First-principles data

With PBEsol+D3, we obtain for Cd at the Al position in AlGa₂InO₆ (R3, no. 146) (1 of 4 replaced) (remark: doubtful: it includes the strain energy of another functional's geometry) a substitution energy of 6.89 eV.
Calculations on the (010) AlGa₂In₂P₅ surface (Imm2, no. 44) (6.0 Å slab) with HSE06 yield an ionization potential of 5.61 eV.